Simulation summary

beta-ZrNI by r2SCAN+D4 -> cell volume per atom 21.3 Å³ per atom
orthorhombic SnClF in Pnma, No. 62 by r2SCAN+rVV10 -> min. optical phonon freq. (Γ point) 10 cm^-1, maximum phonon frequency ω_max at Γ (with NAC) 394 cm^-1
Rb2HfAs2 in Ibam, temperature: 300 by Boltzmann equation in PET-OMAD, on a structure that the potential relaxed and DFT didn't -> proportion of lattice thermal conductivity due to interband phonon tunnelling at 300 K (Boltzmann transport, machine-learned interatomic potential) 12 %, Γ_4ph/Γ_total of heat-carrying modes (300 K, BTE, ML potential) 20 %, MFP below which phonons contribute 50% of κ_lat at 300 K (ML potential, BTE) 6.4 nm
Ba2PbZrO6 in P4/nbm by r²SCAN -> cell volume per atom 15.3 Å³ per atom